Relaxed structures from a DFT study of Be on Si's site at the Si core of the 90° Shockley partial in SiC (F-43m)

They can include metastable forms and reference structures, such as a clean host or a free molecule. Learned potentials proposed many of the starting structures, and made any amorphous part.

The defect in the dipole's cell (BeC288Si287, charge -2), relaxed in r2SCAN:
576
Lattice="15.0888 -15.1411 0.0158 16.9147 15.1411 -0.0209 0 0 12.3218" pbc="T T T"
C 12.055 -10.413 0.01
Si 13.84 -9.777 0.009
C 8.443 -7.878 0.016
C 13.824 -7.882 0.007
Si 15.61 -7.254 0.006
C 15.645 -5.362 0.006
C 20.927 -5.383 0.007
Si 22.7 -4.79 0.023
Si 6.603 -4.682 0.006
Si 17.432 -4.735 0.004
C 22.753 -2.901 0.024
C 27.845 -2.916 0.007
C 17.538 -2.844 0.001
Si 2.881 -2.19 0.006
Si 14.025 -2.194 0.002
C 2.619 -0.306 0.024
C 14.291 -0.312 0.002
Si 0.821 0.322 0
C 16.276 2.212 -0.001
C 27.268 2.16 0.005
C 11.071 2.35 -0.005
Si 18.075 2.843 -0.005
Si 29.046 2.832 -0.007
Si 12.814 2.896 0
C 18.153 4.734 0.001
C 23.549 4.685 0.028
C 12.868 4.766 0.007
Si 25.352 5.338 0.004
Si 14.625 5.377 0.003
Si 19.948 5.357 0.004
C 9.34 7.242 -0.001
C 14.636 7.257 0.007
C 19.966 7.254 0.002
Si 11.102 7.848 0.02
Si 16.399 7.889 0
Si 21.756 7.894 0.006
C 11.081 9.715 0.048
C 16.363 9.776 -0.004
C 21.73 9.79 -0.005
Si 12.826 10.354 0.006
Si 18.129 10.413 -0.008
C 18.03 12.3 -0.016
Si 14.471 12.909 -0.018
Si 10.894 0.505 0.139
Si 23.543 2.759 0.065
Si 24.522 -2.325 0.17
C 25.056 -0.499 0.606
Si 8.799 0.499 1.163
C 26.59 -0.492 1.315
C 13.053 -12.934 1.546
Si 14.819 -12.295 1.549
C 14.739 -10.405 1.548
C 20.032 -10.369 1.532
Si 16.511 -9.773 1.547
C 11.13 -7.884 1.546
C 16.492 -7.884 1.546
C 21.775 -7.882 1.541
Si 18.264 -7.253 1.544
Si 12.93 -7.249 1.548
C 12.967 -5.35 1.548
C 18.292 -5.369 1.545
C 7.551 -5.294 1.545
Si 20.067 -4.756 1.546
Si 14.77 -4.726 1.547
Si 9.369 -4.647 1.508
C 20.149 -2.869 1.541
C 14.878 -2.835 1.548
C 9.416 -2.732 1.452
Si 16.692 -2.203 1.54
Si 11.333 -2.148 1.528
C 22.171 -0.381 1.49
C 16.935 -0.317 1.526
Si 18.757 0.311 1.499
Si 30.177 0.313 1.509
C 3.262 2.229 1.532
C 13.648 2.221 1.543
C 18.96 2.2 1.529
C 8.447 2.321 1.475
Si 15.42 2.849 1.542
Si 20.793 2.806 1.534
Si 4.994 2.895 1.507
Si 10.193 2.938 1.524
C 15.495 4.738 1.543
C 20.846 4.711 1.543
C 26.244 4.669 1.538
C 10.22 4.794 1.541
Si 6.701 5.395 1.506
Si 11.985 5.377 1.545
Si 17.272 5.369 1.541
C 17.29 7.26 1.541
C 22.667 7.255 1.549
Si 13.745 7.872 1.547
Si 19.071 7.895 1.54
C 13.713 9.75 1.549
C 19.04 9.789 1.535
Si 15.462 10.396 1.536
Si 20.823 10.438 1.532
C 15.37 12.282 1.523
Si 17.112 12.932 1.521
C 16.887 14.823 1.515
Si 11.133 -9.799 1.551
Si 23.545 -7.298 1.551
Si 7.546 -7.221 1.558
C 23.542 -5.446 1.56
Si 25.291 -4.84 1.626
C 3.824 -2.811 1.552
Si 21.923 -2.274 1.554
Si 26.965 -2.329 1.555
Si 5.617 -2.128 1.555
C 11.757 -0.301 1.591
C 5.329 -0.248 1.6
Si 3.493 0.342 1.556
Si 13.492 0.327 1.558
Si 26.27 2.731 1.551
Si 22.654 5.334 1.567
C 11.989 7.244 1.558
C 25.263 -2.994 1.715
C 24.383 2.109 1.656
Si 23.919 0.233 1.869
C 9.101 -0.272 2.91
Si 8.611 -2.093 3.02
C 29.277 -0.335 3.009
Si 21.339 0.269 3.019
Si 27.403 0.266 2.963
Si 7.581 2.942 3.014
C 7.579 4.802 3.046
C 15.715 -12.926 3.088
Si 17.471 -12.289 3.09
C 12.051 -10.42 3.088
C 17.396 -10.402 3.087
Si 13.837 -9.78 3.087
Si 19.155 -9.766 3.081
C 8.442 -7.881 3.095
C 13.824 -7.886 3.087
C 19.132 -7.889 3.084
Si 15.609 -7.255 3.086
Si 20.897 -7.278 3.082
Si 10.238 -7.224 3.084
C 15.646 -5.365 3.085
C 20.903 -5.417 3.087
C 10.258 -5.302 3.072
Si 22.669 -4.848 3.093
Si 12.08 -4.699 3.088
Si 17.431 -4.735 3.084
Si 6.655 -4.625 3.09
C 22.676 -3.02 3.09
C 27.847 -2.902 3.102
C 12.167 -2.804 3.099
C 17.535 -2.847 3.081
C 6.647 -2.665 3.087
Si 2.87 -2.193 3.084
Si 14.02 -2.188 3.092
Si 19.324 -2.224 3.078
C 2.621 -0.305 3.082
C 14.298 -0.305 3.113
C 19.546 -0.335 3.057
Si 0.827 0.323 3.068
Si 10.862 0.345 3.094
Si 16.1 0.324 3.087
C 11.016 2.238 3.064
C 16.285 2.213 3.079
C 21.658 2.158 3.097
C 27.243 2.165 3.064
C 5.822 2.352 3.069
Si 18.083 2.841 3.074
Si 29.035 2.821 3.06
Si 12.785 2.852 3.078
C 12.846 4.736 3.085
C 18.159 4.736 3.079
C 23.546 4.684 3.128
Si 25.353 5.334 3.086
Si 9.341 5.394 3.074
Si 14.615 5.361 3.083
Si 19.955 5.361 3.082
C 14.628 7.245 3.086
C 9.338 7.252 3.084
C 19.977 7.266 3.08
Si 11.105 7.844 3.103
Si 16.394 7.883 3.081
Si 21.772 7.912 3.084
C 11.09 9.7 3.13
C 16.359 9.771 3.076
C 21.762 9.832 3.074
Si 12.826 10.357 3.095
Si 18.125 10.41 3.072
C 18.024 12.297 3.063
Si 14.465 12.918 3.055
Si 6.017 0.499 3.202
Si 23.532 2.76 3.185
Si 24.356 -2.349 3.268
C 23.844 -0.513 3.732
Si 8.108 0.508 4.259
C 22.304 -0.502 4.405
C 26.733 -0.379 4.548
C 13.038 -12.937 4.622
Si 14.812 -12.301 4.627
C 14.735 -10.409 4.629
C 20.029 -10.365 4.631
Si 11.151 -9.777 4.629
Si 16.508 -9.776 4.628
C 11.141 -7.872 4.623
C 16.489 -7.887 4.627
C 21.777 -7.881 4.623
Si 18.261 -7.257 4.624
Si 23.546 -7.288 4.64
Si 7.545 -7.224 4.636
Si 12.936 -7.244 4.626
C 18.287 -5.376 4.625
C 23.544 -5.429 4.646
C 7.549 -5.298 4.631
C 12.972 -5.35 4.624
Si 20.06 -4.769 4.625
Si 9.366 -4.655 4.625
Si 14.774 -4.727 4.626
C 20.135 -2.893 4.622
C 3.806 -2.83 4.621
C 14.885 -2.839 4.626
C 9.404 -2.733 4.622
Si 21.905 -2.33 4.612
Si 26.959 -2.272 4.632
Si 16.695 -2.204 4.623
Si 5.579 -2.139 4.625
C 16.94 -0.318 4.622
Si 3.421 0.333 4.643
Si 18.739 0.315 4.604
Si 30.155 0.31 4.569
C 3.253 2.228 4.621
C 13.637 2.222 4.623
C 18.948 2.206 4.618
C 8.435 2.321 4.554
Si 15.418 2.845 4.619
Si 20.773 2.821 4.621
Si 26.34 2.81 4.637
Si 4.984 2.904 4.622
Si 10.19 2.896 4.603
C 15.493 4.735 4.622
C 20.839 4.721 4.627
C 26.279 4.713 4.621
C 10.214 4.767 4.611
Si 22.647 5.345 4.649
Si 6.701 5.394 4.598
Si 11.98 5.366 4.628
Si 17.272 5.365 4.62
C 11.986 7.236 4.639
C 17.289 7.256 4.62
C 22.664 7.261 4.63
Si 13.745 7.865 4.628
Si 19.069 7.889 4.62
C 13.715 9.742 4.628
C 19.036 9.781 4.613
Si 15.461 10.397 4.615
Si 20.816 10.427 4.612
C 15.368 12.287 4.601
Si 17.111 12.933 4.6
C 16.885 14.825 4.581
Si 25.3 -4.829 4.685
C 25.277 -2.974 4.74
Si 11.295 -2.147 4.655
C 5.163 -0.281 4.673
C 11.585 -0.266 4.696
Si 13.431 0.338 4.651
C 24.557 2.143 4.741
Si 24.988 0.26 4.954
C 7.821 -0.285 5.965
Si 21.511 0.26 6.049
Si 8.319 -2.132 6.102
C 19.634 -0.338 6.104
C 29.36 -0.338 6.126
Si 27.568 0.265 6.081
C 21.689 2.159 6.138
C 5.872 2.254 6.146
Si 7.591 2.924 6.115
C 7.578 4.787 6.131
C 18.028 12.299 6.144
Si 14.471 12.908 6.143
C 15.709 -12.926 6.169
Si 17.465 -12.289 6.174
C 12.055 -10.413 6.171
C 17.396 -10.398 6.169
Si 13.839 -9.777 6.171
Si 19.153 -9.748 6.166
C 8.443 -7.879 6.177
C 13.824 -7.882 6.168
C 19.137 -7.87 6.165
Si 15.61 -7.254 6.168
Si 20.908 -7.261 6.166
Si 10.242 -7.233 6.165
C 15.645 -5.362 6.168
C 20.927 -5.383 6.168
C 10.272 -5.328 6.152
Si 22.699 -4.79 6.185
Si 6.601 -4.687 6.171
Si 12.088 -4.706 6.166
Si 17.432 -4.735 6.166
C 22.752 -2.901 6.186
C 27.845 -2.916 6.168
C 6.521 -2.804 6.164
C 12.192 -2.818 6.169
C 17.538 -2.844 6.163
Si 2.876 -2.191 6.171
Si 14.026 -2.193 6.167
Si 19.335 -2.222 6.154
C 2.609 -0.308 6.188
C 14.296 -0.312 6.168
Si 0.814 0.321 6.162
Si 16.087 0.322 6.154
Si 6.047 0.354 6.18
C 16.277 2.212 6.161
C 27.268 2.159 6.166
C 11.07 2.348 6.156
Si 18.076 2.843 6.156
Si 23.543 2.759 6.226
Si 29.046 2.832 6.154
Si 12.817 2.895 6.164
C 18.153 4.734 6.162
C 23.549 4.684 6.189
C 12.867 4.765 6.168
Si 25.352 5.337 6.165
Si 9.342 5.379 6.153
Si 14.625 5.376 6.165
Si 19.948 5.357 6.166
C 9.339 7.24 6.16
C 14.635 7.256 6.167
C 19.966 7.254 6.163
Si 11.101 7.848 6.182
Si 16.398 7.888 6.161
Si 21.756 7.893 6.167
C 11.081 9.714 6.209
C 16.362 9.775 6.156
C 21.729 9.79 6.156
Si 12.826 10.354 6.167
Si 18.127 10.412 6.153
Si 24.522 -2.325 6.332
Si 10.9 0.499 6.305
C 25.056 -0.499 6.767
Si 8.801 0.488 7.365
C 26.59 -0.493 7.477
C 9.401 -2.736 7.615
C 8.448 2.312 7.629
C 13.053 -12.934 7.707
Si 14.819 -12.296 7.711
C 14.739 -10.406 7.71
C 20.032 -10.369 7.691
Si 11.133 -9.799 7.713
Si 16.511 -9.774 7.71
C 11.131 -7.884 7.708
C 16.492 -7.885 7.707
C 21.776 -7.888 7.701
Si 18.264 -7.254 7.707
Si 23.545 -7.301 7.715
Si 7.545 -7.222 7.72
Si 12.93 -7.249 7.71
C 18.292 -5.37 7.706
C 23.542 -5.447 7.721
C 7.548 -5.297 7.707
C 12.966 -5.35 7.71
Si 20.067 -4.757 7.708
Si 14.77 -4.726 7.709
Si 9.364 -4.648 7.67
C 20.149 -2.87 7.702
C 3.819 -2.815 7.713
C 14.878 -2.835 7.711
Si 21.923 -2.274 7.715
Si 26.965 -2.329 7.716
Si 16.692 -2.203 7.702
Si 5.608 -2.133 7.73
Si 11.318 -2.133 7.697
C 22.171 -0.381 7.651
C 16.936 -0.317 7.689
Si 3.496 0.337 7.724
Si 13.486 0.33 7.723
Si 18.757 0.311 7.661
Si 30.177 0.313 7.672
C 3.261 2.225 7.692
C 13.646 2.223 7.705
C 18.96 2.2 7.69
Si 26.27 2.731 7.713
Si 15.417 2.849 7.704
Si 20.792 2.806 7.695
Si 4.992 2.894 7.691
Si 10.191 2.937 7.694
C 15.495 4.738 7.704
C 20.846 4.711 7.704
C 26.244 4.669 7.7
C 10.218 4.794 7.701
Si 22.653 5.333 7.728
Si 6.704 5.385 7.681
Si 11.983 5.376 7.709
Si 17.271 5.368 7.702
C 11.988 7.243 7.719
C 17.289 7.26 7.702
C 22.666 7.254 7.71
Si 13.745 7.871 7.709
Si 19.07 7.893 7.701
C 13.713 9.75 7.71
C 19.038 9.787 7.696
Si 15.462 10.396 7.697
Si 20.821 10.436 7.696
C 15.37 12.282 7.684
Si 17.111 12.932 7.684
C 16.887 14.822 7.679
Si 25.29 -4.841 7.787
C 5.316 -0.259 7.761
C 11.752 -0.288 7.76
C 24.383 2.109 7.817
C 25.263 -2.995 7.876
Si 23.919 0.233 8.03
C 9.071 -0.275 9.05
Si 27.403 0.266 9.124
C 15.717 -12.926 9.249
C 12.051 -10.42 9.25
C 17.397 -10.404 9.248
Si 13.837 -9.781 9.249
Si 19.159 -9.77 9.245
C 13.824 -7.886 9.248
C 19.133 -7.891 9.245
Si 15.609 -7.256 9.247
Si 20.898 -7.282 9.243
Si 10.237 -7.221 9.245
C 15.646 -5.365 9.246
C 20.904 -5.419 9.247
C 10.256 -5.3 9.232
Si 12.077 -4.694 9.248
Si 17.431 -4.736 9.245
C 17.535 -2.847 9.242
C 6.641 -2.672 9.248
Si 2.871 -2.195 9.249
Si 19.323 -2.225 9.239
Si 8.604 -2.045 9.194
C 2.626 -0.308 9.247
C 19.546 -0.335 9.218
C 29.278 -0.335 9.171
Si 0.833 0.322 9.231
Si 16.095 0.323 9.248
Si 21.339 0.269 9.18
C 11.011 2.24 9.225
C 16.284 2.212 9.24
C 27.243 2.165 9.225
C 5.817 2.345 9.23
Si 18.082 2.841 9.235
Si 29.035 2.821 9.221
Si 7.595 2.878 9.222
Si 12.773 2.85 9.24
C 12.846 4.736 9.246
C 18.158 4.736 9.24
C 7.581 4.779 9.206
Si 25.353 5.334 9.247
Si 9.335 5.384 9.241
Si 14.613 5.361 9.244
Si 19.954 5.36 9.243
C 9.337 7.249 9.245
C 14.628 7.245 9.247
C 19.976 7.265 9.241
Si 16.394 7.883 9.242
Si 21.771 7.912 9.245
C 16.359 9.771 9.237
C 21.761 9.829 9.235
Si 18.125 10.409 9.234
C 18.024 12.296 9.224
Si 14.466 12.917 9.216
Si 17.476 -12.292 9.254
C 8.442 -7.881 9.256
Si 22.669 -4.85 9.254
Si 6.653 -4.62 9.251
C 22.676 -3.021 9.251
C 27.848 -2.902 9.263
C 12.161 -2.8 9.259
Si 14.014 -2.186 9.252
C 14.294 -0.305 9.274
Si 10.799 0.343 9.267
C 21.657 2.157 9.258
Si 23.532 2.76 9.346
C 23.546 4.684 9.289
Si 11.104 7.842 9.265
C 11.09 9.699 9.291
Si 12.825 10.357 9.256
Si 24.356 -2.349 9.429
Si 6.123 0.484 9.364
C 23.844 -0.513 9.893
Be 8.182 0.522 10.444
C 22.304 -0.502 10.566
C 26.733 -0.379 10.709
Si 30.157 0.31 10.731
C 8.444 2.305 10.732
C 16.889 14.825 10.743
C 13.039 -12.937 10.783
Si 14.814 -12.301 10.788
C 14.736 -10.409 10.789
C 20.032 -10.368 10.794
Si 11.151 -9.776 10.79
Si 16.509 -9.777 10.788
C 11.14 -7.871 10.784
C 16.489 -7.888 10.788
C 21.779 -7.885 10.783
Si 18.261 -7.259 10.784
Si 23.546 -7.291 10.799
Si 7.544 -7.221 10.796
Si 12.935 -7.244 10.786
C 18.287 -5.377 10.786
C 23.544 -5.43 10.807
C 7.549 -5.298 10.79
C 12.971 -5.35 10.783
Si 20.061 -4.77 10.785
Si 25.3 -4.829 10.845
Si 14.773 -4.726 10.785
Si 9.362 -4.643 10.783
C 20.135 -2.894 10.783
C 3.808 -2.829 10.782
C 14.884 -2.839 10.785
C 9.4 -2.73 10.785
Si 21.905 -2.33 10.773
Si 26.959 -2.272 10.793
Si 16.693 -2.204 10.783
Si 5.587 -2.13 10.782
Si 11.278 -2.141 10.811
C 5.188 -0.283 10.833
C 16.938 -0.318 10.783
Si 3.452 0.333 10.798
Si 13.414 0.339 10.808
Si 18.738 0.314 10.764
C 3.256 2.226 10.784
C 13.633 2.222 10.783
C 18.948 2.205 10.779
Si 15.414 2.845 10.779
Si 20.773 2.821 10.782
Si 26.34 2.81 10.798
Si 4.993 2.894 10.776
Si 10.157 2.887 10.762
C 15.492 4.735 10.783
C 20.839 4.721 10.788
C 26.279 4.714 10.782
C 10.221 4.771 10.773
Si 22.647 5.346 10.809
Si 6.708 5.383 10.754
Si 11.977 5.367 10.788
Si 17.271 5.365 10.781
C 11.989 7.238 10.801
C 17.288 7.256 10.781
C 22.664 7.261 10.79
Si 13.745 7.867 10.789
Si 19.069 7.89 10.781
C 13.716 9.743 10.789
C 19.036 9.781 10.774
Si 15.462 10.398 10.776
Si 20.818 10.43 10.773
C 15.369 12.288 10.762
Si 17.112 12.934 10.762
C 25.278 -2.975 10.901
C 11.568 -0.263 10.86
C 24.557 2.143 10.902
Si 24.988 0.26 11.115
C 7.833 -0.294 12.163
Si 21.511 0.26 12.21
Si 27.568 0.265 12.242
Si 7.606 2.912 12.24
C 15.71 -12.926 12.331
Si 17.467 -12.289 12.33
C 17.396 -10.398 12.329
Si 19.156 -9.75 12.323
C 19.137 -7.871 12.326
Si 20.909 -7.262 12.323
Si 10.241 -7.231 12.325
C 10.271 -5.325 12.311
Si 12.087 -4.707 12.323
C 6.522 -2.806 12.321
C 12.193 -2.821 12.322
Si 19.335 -2.222 12.315
Si 8.313 -2.09 12.252
C 19.633 -0.338 12.264
C 29.36 -0.338 12.286
Si 16.085 0.323 12.313
Si 6.11 0.353 12.314
C 21.689 2.159 12.299
C 5.879 2.253 12.306
C 7.578 4.789 12.297
Si 9.341 5.378 12.307
